First-principles data

[HSE06] barium zirconium oxide BaZrO3 [No. 167], (11-20) surface, slab thickness = 5.9 Å: mean distance to the closest neighbouring atom = 2.112 Å, distance between the top and bottom atomic planes of the slab = 4.810 Å, shortest interatomic distance d_min = 1.911 Å
[HSE06] (11-20)-oriented CdPb2STe2 surface [No. 164], slab thickness = 6.5 Å: mean distance to the closest neighbouring atom = 2.775 Å, distance between the top and bottom atomic planes of the slab = 4.510 Å, shortest interatomic distance d_min = 2.611 Å
[PBEsol] ZrAg4, (110) film, about 14 Å thick ({210} on the underlying cubic axes), with Cu for the outermost Ag: mean distance to the closest neighbouring atom = 2.780 Å, thickness excluding van der Waals radii = 12.28 Å, dNN between a substituted site and the rest of the film = 2.657 Å
[r²SCAN] (10-10)-oriented intermetallic MgAg3Zn3 surface [No. 176], slab thickness = 13.0 Å: mean distance to the closest neighbouring atom = 2.674 Å, distance between the top and bottom atomic planes of the slab = 12.28 Å, shortest interatomic distance d_min = 2.594 Å
[r²SCAN] lanthanum iron aluminum silicide La3FeAl3Si2 [No. 189], (10-10) surface, slab thickness = 12.2 Å: mean distance to the closest neighbouring atom = 2.648 Å, distance between the top and bottom atomic planes of the slab = 10.92 Å, shortest interatomic distance d_min = 2.367 Å
[HSE06] magnesium carbide Mg2C3 [No. 12], (010) surface, slab thickness = 9.3 Å: mean distance to the closest neighbouring atom = 1.684 Å, distance between the top and bottom atomic planes of the slab = 7.167 Å, shortest interatomic distance d_min = 1.319 Å
[PBEsol] indium aluminum arsenide In2AlAs3 [No. 20], (110) surface, slab thickness = 11.3 Å: mean distance to the closest neighbouring atom = 2.566 Å, distance between the top and bottom atomic planes of the slab = 9.882 Å, shortest interatomic distance d_min = 2.459 Å
[r²SCAN] Mg3La3AuIn2 [P-62m], (10-10) surface, 13.3 Å film: mean distance to the closest neighbouring atom = 3.039 Å, distance between the top and bottom atomic planes of the slab = 12.01 Å, shortest interatomic distance d_min = 2.933 Å
[r²SCAN] yttrium gold oxide YAuO [No. 129], (100) surface, slab thickness = 7.6 Å: mean distance to the closest neighbouring atom = 2.400 Å, distance between the top and bottom atomic planes of the slab = 5.856 Å, shortest interatomic distance d_min = 2.126 Å
[r²SCAN] titanium indium sulfide Ti3InS6 [No. 148], (11-20) surface, slab thickness = 11.6 Å: mean distance to the closest neighbouring atom = 2.405 Å, distance between the top and bottom atomic planes of the slab = 11.32 Å, shortest interatomic distance d_min = 2.279 Å
[r²SCAN] (001)-oriented intermetallic Mg5Pt6Al surface [No. 71], slab thickness = 18.7 Å: mean distance to the closest neighbouring atom = 2.656 Å, distance between the top and bottom atomic planes of the slab = 17.34 Å, shortest interatomic distance d_min = 2.526 Å
[r²SCAN] HfPd2Ag [P4/mmm], (110) surface, 4.8 Å film: mean distance to the closest neighbouring atom = 2.658 Å, distance between the top and bottom atomic planes of the slab = 2.736 Å, shortest interatomic distance d_min = 2.607 Å
[HSE06] (010)-oriented Pb5S2SeTe2 surface [No. 44], slab thickness = 9.3 Å: mean distance to the closest neighbouring atom = 2.935 Å, distance between the top and bottom atomic planes of the slab = 6.444 Å, shortest interatomic distance d_min = 2.802 Å
[r²SCAN] titanium aluminum carbide Ti2AlC [No. 160], (11-20) surface, slab thickness = 4.5 Å: mean distance to the closest neighbouring atom = 2.204 Å, distance between the top and bottom atomic planes of the slab = 2.954 Å, shortest interatomic distance d_min = 2.000 Å
[r²SCAN] K2CuVSe4 [Fddd], (100) surface, 6.9 Å film: mean distance to the closest neighbouring atom = 2.569 Å, distance between the top and bottom atomic planes of the slab = 6.233 Å, shortest interatomic distance d_min = 2.249 Å
[r²SCAN] (101)-oriented intermetallic RhPtCu4 surface [No. 123], slab thickness = 10.5 Å: mean distance to the closest neighbouring atom = 2.490 Å, distance between the top and bottom atomic planes of the slab = 9.308 Å, shortest interatomic distance d_min = 2.415 Å